DFT results

According to r2SCAN, interstitial N next to interstitial N in wurtzite AlN (space group P63mc) (charge -1, C1 symmetry, atom: one of the defect's two N, with 1 N and 3 Al as neighbours) (remark: the defect has a further local mode, which wasn't calculated) has a highest single-atom vibrational wavenumber with all other atoms frozen of 982 1/cm, a second-highest vibrational wavenumber from the single-atom partial Hessian (all other atoms frozen) of 740 1/cm and a lowest principal Einstein frequency of the atom with the rest of the lattice held fixed of 521 1/cm. According to PBEsol, the band of the Si-O stretch of OH bonded to Si (mixed with the bend of OH bonded to Si; motion of the slab's own bonds; the higher in wavenumber of 2 such; 2 modes per cell) at the reacting site after the step O-H* + Hf(MeCp)2Me(OMe) → O-Hf(MeCp)2Me* + MeOH on α-cristobalite SiO2(101) with a single-silanol density of 4.9 nm⁻² (slab model with a cell area of 1.6 nm²) (remark: the product may have lower forms) has an average length of the stretching bonds of 1.632 Å. At the RPBE-D3//r2SCAN+rVV10 level, Ta(NMe2)5 adsorbed on fluorinated rutile TiO2(110), with 5.2 terminal F and 5.2 bridging F per nm² (coverage 0.87 per nm², reacted: TaC10H30N5F (with F from the surface, unbound), 1 N-N bond formed) (remark: not checked against measurements; electrons probably enter the slab's conduction band, so it's sensitive to the cell and method; depends on the slab's thickness; the surface is metastable, as it has a lower form; other products may be lower) shows a ΔE_ads, reactive, from the gas phase (exothermic < 0) of -1.77 eV. According to rev-vdW-DF2, the reaction Hf(CH3)2Cp2(g) + 4 SiH3Cl(g) → HfSi(s) + 2 SiCl2(g) + 6 C2H4(g) + SiH4(g) (remark: this method missed its lab check, putting depositions too far uphill) has a ZPE-uncorrected reaction energy (electronic energies only) of 3.98 eV, a free energy of reaction, ΔG_r, at 200 °C and a partial pressure of 1 bar for each gas of 1.15 eV, a free energy of reaction, ΔG_r, at 300 °C and a partial pressure of 1 bar for each gas of 0.50 eV and a free energy of reaction, ΔG_r, at 400 °C and a partial pressure of 1 bar for each gas of -0.12 eV. At the r2SCAN ΔSCF on r2SCAN+rVV10 geometries level, a Cl atom (bonded to Hf of the surface) of intact adsorbed SOCl2 on hydroxylated (-111) face of monoclinic-phase HfO2 bearing 2.3 terminal and 2.3 bridging OH groups per square nanometer (coverage 0.76 × 10¹⁴ cm⁻²) (remark: not checked against measurements; partly dissociated, with a bond stretched by over 18%; at best metastable, as a reacted form is lower) shows an E_B(Cl 2p3/2) − E_B(Cl 2p3/2, Cl bonded to S in SOCl2 gas) of -3.27 eV, a Cl 2p3/2 binding-energy shift excluding final-state relaxation, relative to Cl bound to S in gaseous SOCl2 of -1.83 eV and a Cl 2p3/2 core-level shift minus its initial-state part, relative to Cl bonded to S in gas-phase SOCl2 of -1.44 eV. At the PBEsol level, the band of the symmetric Ru-O stretch of O bonded to three Ru (the higher in wavenumber of 2 such; one mode per cell) at the reacting site after the step RuO4 → RuO3* + O* on clean Ru(0001) (slab model with a cell area of 1.0 nm²) (remark: such values missed their lab check in r2SCAN+rVV10; the product may have lower forms) shows a harmonic vibrational wavenumber ν̃ of 569 1/cm. At the r2SCAN with semicore states level, an O atom (bonded to 1 In and 3 Zn at 1.96 to 2.11 Å) in amorphous In-Zn oxide (In:Zn = 1:1) (defect-free, quenched sample 6) (remark: such values missed their lab check; a learned potential made the glass) shows a ¹⁷O C_Q of 1.85 MHz. According to DD-RSH-CAM, Pd replacing Mo (Pd_Mo) in 3R-molybdenum disulfide (remark: a lower state may be missing) has a ZPL energy for electron capture by the 0 charge state of 0.79 eV, a Franck–Condon shift for electron capture at charge 0 of 0.02 eV, a luminescence peak if a centre of charge 0 captures an electron radiatively of 0.77 eV and an emission FWHM at 300 K for electron capture in charge state 0 of 0.08 eV. At the PBE0-D3(BJ)/SMD//B3LYP-D4 level, the aqueous cleavage of the In-O bond of In(OH)2(H2O)-OSn(OH)3 (a cluster model of an oxide of In, Ga, Zn or Sn, such as IGZO or ITO) by water (hydrolysis in pure water, 3 additional explicit water molecules) (remark: this method missed its lab check; the change with temperature is unreliable; the metal has fewer neighbors than in many solids, so may react far more easily than its film; the metal may hold too few waters; ωB97M-V's barriers on metals are below measured ones; forms with a further bridge, which can be much lower, were left out) shows a log10 of the per-bond transition state theory rate in s⁻¹ at 80 °C in pure H2O of 6.4 and a log10 of the per-bond transition state theory rate in s⁻¹ at 160 °C in pure H2O of 7.5. At the RPBE level, diffusion of the pair of substitutional S and a vacancy on Ni sites along the Σ5 (310)[001] symmetric tilt grain boundary in fluorite NiSi2 (remark: not checked against measurements; a path might leave an antisite behind; the defect's lowest form includes an antisite, and might come apart; a lower path may exist) shows a lowest-direction migration energy relative to bulk of 0.34 eV and a migration barrier in the easiest direction minus the bulk's, plus the segregation energy of -2.09 eV. According to r2SCAN with semicore states, an In atom (bonded to 6 O at 2.13 to 2.33 Å) in amorphous ternary oxide containing indium and zinc in a mole ratio of 1 to 5 (non-defective cell, melt-quench realization 6) (remark: such values missed their lab check, which had only other elements; a learned potential made the glass) has a ¹¹⁵In C_Q of -165 MHz. At the r2SCAN ΔSCF on r2SCAN+rVV10 geometries level, a C atom (bonded to 3 H and C; one of 3 alike) of intact adsorbed GaEt3 on silicon (100) surface (2×1) whose dimers each carry one hydrogen atom and one NH2 group, with all the groups on the same side of the row (coverage 0.85 × 10¹⁴ cm⁻²) (remark: its lab check passed, but had no case like this) shows a C 1s binding energy (referenced to the vacuum level of the adsorbate-free surface, calibrated to one measured line) of 288.48 eV. At the HSE06 + one-dimensional multiphonon theory level, Co replacing B (Co_B) in c-boron nitride (N↑ − N↓ equivalent to 1 μB at q = +1 and 2 μB at q = 0) (remark: the carrier changes its orbital on the way; from an extrapolated curve; such values missed their lab check badly, and real capture can be far faster) shows a direct NMP hole capture cross section, 300 K, charge state 0 of 1.6e-16 cm², a direct NMP hole capture cross section, 150 K, charge state 0 of 2e-16 cm², a direct NMP hole capture cross section, 450 K, charge state 0 of 1.7e-16 cm², a hole capture coefficient C_p at 300 K by direct multiphonon capture, initial charge state 0 of 1.9e-09 cm³/s and a thermal activation energy of σ_p near 300 K, hole capture by the defect in charge state 0 of 0.00 eV. According to r2SCAN+rVV10, the ligand transfer F* + SiHCl(CH3)2 → Cl* + SiHF(CH3)2, which hands Cl to a top Ga atom (originally bonded to 3 F and 2 O) on fluorinated β-Ga2O3(010), with 11.6 F per nm² (1.37 nm² cell) (remark: not checked against measurements; the ligand ends on another atom; the surface is metastable, as it has a lower form) has a reaction energy from the most strongly bound state found to the separated products of 1.21 eV. At the PBEsol level, argon atoms randomly occupying aluminum lattice sites in cubic aluminum (Al) (space group Fm-3m) (c = 5.8/100 per lattice site) (remark: the lattice partly rebuilt itself on relaxing; a cell changed shape, which a film might not allow) shows a crystallographic density D_x of 2.49 g/cm^3 and a (V − V_perfect)/V_perfect at equal number of lattice sites (uncertainty ≥ 0.5 pp) of 14.1 %. According to ωB97M-V/SMD//B3LYP-D4, the first transition state in the aqueous cleavage of the Si-O bond of Si(OH)-O at a corner of the cube Si8O12, whose other corners bear H (a cluster model of SiO2) by acid hydrolysis with H3O⁺ (3 further explicit waters, etchant at 1 mol/L, associative path; at this point: Si-O forms and H transfer) has a Si–O(leaving group) Wiberg bond index of 0.70, a q_IAO(central Si) of 1.92 e, an IAO-derived partial atomic charge on the O being displaced of -1.00 e and a Wiberg bond index (WBI) for the incipient Si–O bond of 0.28. At the LAK on r2SCAN geometries level, a Ga atom (bonded to 5 O; 3.54 Å from the defect) at an O vacancy (charge +2; the missing O was bonded to 3 Ga; nearest metals Ga at 1.9 Å, Ga at 2.2 Å, Ga at 2.3 Å, Ga at 3.0 Å and Ga at 3.5 Å) in amorphous ternary oxide containing gallium and zinc in a mole ratio of 5 to 1 (remark: such values missed their lab check; a learned potential made the glass) shows a NQCC C_Q for Ga-71 of -14.5 MHz. At the rev-vdW-DF2 level, an ordered monolayer of the thiol C12H26S (R-SH → RS* + ½ H2, R = dodecyl) on clean Ti(0001) (coverage 5.39 molecules nm⁻², 2 per surface cell) (remark: this kind of calculation missed its lab check; r2SCAN+rVV10's magnetism here may be an artefact; such changes were mostly too negative; without spin, though the layer may be magnetic) shows a WF shift vs. uncoated substrate of -2.13 eV. According to harmonic transition-state theory on r2SCAN+rVV10//rev-vdW-DF2, the dissociation of adsorbed Si3H8 into adsorbed SiH3SiHSiH3 and H on Ni/Si-terminated NiSi(010) (b < a < c setting) (remark: the same calculation in rev-vdW-DF2 missed its lab check on barriers; the surface itself rearranges; an adsorbate has partly split; further bonds break past the saddle) has a log₁₀(k_−1/s⁻¹), reverse step, per site with θ = 1 for each reacting adsorbate, T = 300 °C of 0.6. At the r2SCAN ΔSCF on r2SCAN+rVV10 geometries level, an N atom (bonded to 2 C and Si, and to Cu of the surface) of intact adsorbed SiMe3(NMe2) on clean Cu(100) (coverage 0.99 × 10¹⁴ cm⁻²) (remark: not checked against measurements; the hole is probably overscreened in this small cell) shows a core-level N 1s binding-energy shift (relative to N bonded to 2 C and Si in gaseous SiMe3(NMe2), after adding the adsorbate-free surface's work function) of 0.12 eV and a ΔBE_final(N 1s) (screening term, vs N bonded to 2 C and Si in gas-phase Me3SiNMe2, adsorbate-free surface WF added) of -2.28 eV. At the optB88-vdW//rev-vdW-DF2 level, the reaction Sc(acac)3* → Sc(CH3C(O)CHC(CH2)O)(acac)2* + H* on Al/Sc-terminated Al3Sc(111) precovered with 3.4 C2H5 per nm² (2.03 nm² cell, acac: acetylacetonate) (remark: the same calculation in rev-vdW-DF2 missed its lab check on clean surfaces' barriers; the layer rearranges into a higher form than its reference, and a lower one may exist) shows a barrier height from the adsorbed reactant to the transition state of 1.09 eV. At the LDA + Kubo-Greenwood on PBEsol geometries level, palladium atoms randomly occupying cobalt lattice sites in cubic cobalt disilicide (CoSi2) (space group Fm-3m) (9% of Co sites, equivalent to 2.9 per 100 total lattice sites, no thermal vibrations, isotropic average) (remark: the extrapolation to zero broadening is over 20% unsure) shows a ρ_0 of 6.3 uOhm cm and a ρ_res/c (c = defect concentration) of 2.2 μΩ cm per % of sites. According to r2SCAN+rVV10//rev-vdW-DF2, AlH(N(CH3)3) adsorbed on Al-terminated Ni2Al3(10-11) (remark: the same calculation in rev-vdW-DF2 missed its lab check) has a formation energy (reference phases: Al(s), CH4(g), NH3(g), H2(g)) of 1.60 eV. At the r2SCAN+rVV10 level, the reaction AsH3(g) + Cl* → AsH2* + HCl(g) (exchange with a surface group; the molecule's H atom bonds to the surface group's Cl atom, and the rest of the molecule stays on the surface) at a surface Ga atom on otherwise unpassivated GaSb(110) surface (neighbouring Sb capped by H, 1.58 nm² simulation cell) (remark: not checked against measurements) shows a ΔE_ads before reaction (negative if bound) of -0.80 eV, an energy of the separated products relative to the separated reactants of 0.55 eV, an E(adsorbed products) − E(separated reactants), before desorption of -0.01 eV and a desorption energy E_des (gaseous product) of 0.56 eV. According to TASK, a gallium vacancy near the interface of Si3N4 with the two polar faces of Al0.25Ga0.75N (interface 1 (Si3N4 against metal-polar (0001) Al0.25Ga0.75N), 3.2 Å into Al0.25Ga0.75N, bonded to 4 N) (remark: one site in one model; a metastable level in HSE06; a broken-symmetry spin state; the same calculation in HSE06 missed its lab check) has a (+1/0) charge transition level above the VBM of Al0.25Ga0.75N of 0.29 eV. According to ωB97X-D3(BJ), the reactant complex (RC) for the insertion reaction WOCl4 + GeH2 → WO(GeH2Cl)Cl3 in the gas phase (2S+1 = 1) has a d(W–Cl) for the bond broken by the reaction of 2.66 Å, a Mayer bond order for the tungsten–chlorine bond that undergoes cleavage in the reaction of 0.42, a r(W–Ge) for the bond made in the reaction of 3.18 Å, a Mayer bond order of the W–Ge bond formed in the reaction of 0.20, a r(Ge–Cl) for the bond made in the reaction of 2.32 Å and a Mayer bond order of the Ge–Cl bond formed in the reaction of 0.69. According to DD-r2SCAN + one-dimensional multiphonon theory with HSE06 coupling, Se replacing O (Se_O) in monoclinic zirconia (space group P21/c) (on O bonded to 3 Zr at 2.09 Å on average, magnetization 0 μB per cell at charge +2 and 1 μB per cell at charge +1, not the lowest-energy form at charge +2) (remark: it has rearranged away from the named sites; one charge is never the lowest (negative U); the host also self-traps holes; depends on where the coupling is taken; such values missed their lab check badly, and real capture can be far faster) has a direct NMP hole capture cross section, 300 K, charge state +1 of 2.7e-19 cm². At the DD-r2SCAN level, the N-N pair (N_O–N_O) in rutile germanium dioxide (most stable geometry for each charge state) (remark: not checked against measurements) shows a relaxation volume of the defect with charge +2, electron chemical potential at the VBM of 11.4 Å³, a relaxation volume in charge state +2 with the Fermi level at the conduction band minimum of 28.1 Å³, a biaxial strain coefficient of the formation energy ((001) plane, tensile strain positive) in charge state +2, Fermi energy at the valence-band maximum of -265 meV/%, a dE_f/dε for uniaxial stress ∥ [100] (ε > 0 in tension, q = +2, E_F = E_VBM, min. over orientations) of -93 meV/% and a formation energy change per unit tensile strain under [100] uniaxial stress, highest value over orientations, q = +2, E_F at the valence band maximum of -46 meV/%. At the ωB97M-V/SMD//B3LYP-D4 level, the aqueous cleavage of the B-O bond of B(OH)2-OSi(OH)3 (a cluster model of borosilicate glass) by HF (2 further explicit waters, etchant at 1 mol/L, associative path) (remark: this method missed its lab check; in ωB97M-V/SMD it lies below a neighboring minimum, so is no barrier from that side) shows a ΔG(separated reactants → TS2) at 25 °C (H transfer) of 33.4 kJ mol⁻¹. According to r2SCAN, As on In's site at the In core of the 90° Shockley partial in InP (space group F-43m) (Burgers vector 1/6⟨112⟩, line along ⟨110⟩, glide plane (111), core structure: glide set, with the double-period reconstruction, one defect per 16.7 Å of line) has a d_NN(As), bulk, q = +1 of 2.47 Å, a Lowdin charge of As, bulk defect in charge state +1 of 0.35 e and a Hirshfeld-projected atomic moment of arsenic in the bulk for defect charge +1 of 0.09 Bohr magnetons. At the DD-RSH-CAM level, Si replacing Zn (Si_Zn) in tetragonal ordered Mg0.5Zn0.5Se (space group P-4m2) (atomically ordered alloy) shows a Si–Se nearest-neighbour bond length for charge +2 of 2.28 Å, an off-center displacement of Si (charge state +2) of 0.01 Å, a Si–Se nearest-neighbour bond length for charge 0 of 2.38 Å and an off-center displacement of Si (charge state 0) of 1.59 Å. According to r2SCAN, Sb migration by the vacancy mechanism in ZrB2 (space group P6/mmm) (on Zr's site, paired with a vacancy of Zr) (remark: this method missed its lab check; may not be converged with the cell's size; an upper bound) has an activation energy for diffusion with a frozen-in vacancy concentration of 4.12 eV.